At the r2SCAN+U level, Cu24AgSr7O32 (Cmmm) shows a net moment of 0.00 μB/atom.
According to r²SCAN, Ti29O14N21 (R-3) has a net moment of 0.00 μB/atom.
At the r²SCAN level, ordered Ge0.5Si0.5S2 (I-4) shows a net moment of 0.00 μB/atom.
According to r²SCAN, CsRe12Si10Sb2 (P4/mmm) has a net moment of 0.00 μB/atom.
According to r²SCAN, Zr4MoC2N2 (I4/mmm) has a net moment of 0.00 μB/atom.
At the r²SCAN level, Sc6Mg2B8F (P3m1) shows a net moment of 0.00 μB/atom.
At the r²SCAN level, Sc2Zr3CoNi4Sn5 (C2) (remark: the magnetic order is undecided) shows a net moment of 0.13 μB/atom.
According to r2SCAN+rVV10, GeSi4H2I (C2/m) has a net moment of 0.00 μB/atom.
According to r2SCAN+rVV10, Na3CoPt2Sn3 (P-62m) has a net moment of 0.00 μB/atom.
According to PBE0, YHO (P21/c) has a net moment of 0.00 μB/atom.
According to r²SCAN, wolframite-type scandium tantalate (P2/c) has a net moment of 0.00 μB/atom.
According to r²SCAN, Al9TaTi2 (I4/mmm) has a net moment of 0.00 μB/atom.